Simulation summary

* In-Zn-O in the amorphous phase (In:Zn at. ratio 1:3), Zn atom (bonded to 4 O; 3.63 Å from the defect) at interstitial H (charge -1; as H on metal; nearest metals Zn at 1.7 Å, In at 1.9 Å, Zn at 2.6 Å, Zn at 2.8 Å and Zn at 3.2 Å): HSE06 on r2SCAN geometries (remark: such values missed their lab check; a learned potential made the glass; usually not the lowest form at this charge) nuclear quadrupole coupling constant C_Q of ⁶⁷Zn -28.1 MHz
* a-Al2O3 (7.2 F/nm²), C atom (bonded to 3 H and N; one of 2 alike) of intact adsorbed SiMe3(NMe2), at a coverage of 0.90/nm²: HSE06 ΔSCF on r2SCAN+rVV10 geometries (remark: not checked against measurements; one small patch, and a learned potential made the glass; the surface is metastable, as it has a lower form; a bond of the surface opens) ΔBE(C 1s) vs. C bonded to 3 H and 1 N in Me3SiNMe2(g) 0.96 eV
* bare Ru(0001) surface, surface Ru atom (bonded to 9 Ru, and to C of the adsorbate; level with the adsorbate-free surface's top heavy atom; one of 3 alike) beside reacted AlHMe2 (split into CH4Al (on Ru) and CH3 (on Ru)), at a coverage of 0.99/nm²: r2SCAN on r2SCAN+rVV10 geometries (remark: other products may be lower) atoms-in-molecules (AIM) charge on Ru in the ground state 0.09 e, Bader atomic charge q(Ru) in the core-hole final state, hole charge counted -0.20 e
* Ga-Zn-O in the amorphous phase (Ga:Zn at. ratio 1:1), Ga atom (neighbours O at 1.83, 1.83, 1.90 and 1.90 Å; nearest metal Zn at 3.07 Å; 7.18 Å from the defect) at an O vacancy holding one H (charge 0; as H on metal; the missing O was bonded to 1 Ga and 3 Zn; nearest metals Zn at 2.0 Å, Zn at 2.0 Å, Ga at 2.0 Å, Zn at 2.1 Å and Zn at 3.6 Å): r2SCAN meta-GGA (remark: not checked against measurements; a learned potential made the glass; this method's Ga and In couplings were 30 to 70% too small in two measured radicals; the isotropic part lacks core polarization; this form is never the stable one in HSE06) isotropic average Tr(A)/3 of the ⁶⁹Ga hyperfine tensor 98.0 MHz, smallest-magnitude principal value of the ⁶⁹Ga hyperfine tensor 93.0 MHz, gallium-69 principal hyperfine parameter A of intermediate magnitude 94.0 MHz, ⁶⁹Ga hyperfine tensor eigenvalue of greatest magnitude 106 MHz
* vacuum-separated HfO2 (001) slab containing 8 cation planes and constructed from the non-centrosymmetric orthorhombic structure (space group Pca2_1), Ps along c, 1 × (OH⁻ on the + face, H⁺ on the − face) adsorbed per cell of area 26 Å²: r2SCAN+rVV10 (remark: the same calculation in HSE06 missed its lab check; sensitive to the arrangement of H; the k-mesh can miss a band edge) IP (bulk VBM, P⁺ surface) 6.99 eV, bulk-referenced ionization potential of the negatively polarized surface 6.69 eV
* atomic silicon (one atom) on a freestanding monolayer h-BN nanosheet with a single N-site vacancy, the relaxed defect's two sides differ, and one is called the upper, where it lands from above: r2SCAN+rVV10 height above the sheet's mid-plane 1.38 Å, q_Bader(Si) 1.51 e, magnetic moment in the PAW sphere of Si 0.28 μB, minimum guest-to-sheet silicon–boron distance r_min 1.95 angstrom, maximal single-atom displacement in the host sheet 1.27 angstrom, total magnetic moment 1 μ_B
* clean Cu(111) compared with amorphous SiO2 with an OH density of 4.1 nm⁻², initial uptake of pentakis(dimethylamido)tantalum after the inhibitor acetylacetone (enol) (100 Pa; a layer with a one-molecule gap in each cell wherever it stays), precursor partial pressure 10 Pa: transition-state theory on optB88-vdW//r2SCAN+rVV10 (no better than guessing on published processes) (remark: r2SCAN+rVV10 missed its lab check on sticking probabilities; first steps on ideal surfaces, not a film's selectivity; one patch of a glass that a learned potential made; the slab has a lower form; this approach missed its lab check on selectivity; uptake on Cu(111) may be too high) log10 of the uptake rate ratio of Cu(111) to SiO2 at 150 °C 0.0, log10 of the uptake rate ratio of Cu(111) to SiO2 at 250 °C -0.1, log10 of the uptake rate ratio of Cu(111) to SiO2 at 350 °C -0.5
* Pca2₁ ZrO2 with La on 6.25% and Ta on 6.25% of the cation sites, stress-free, single Zr28La2Ta2O64 special quasirandom structure, collective polarization reversal through the nonpolar tetragonal intermediate: r2SCAN meta-GGA (remark: not checked against measurements; probably an upper bound) transition-state energy for polarization switching, relative to the initial polar state 29.3 meV per formula unit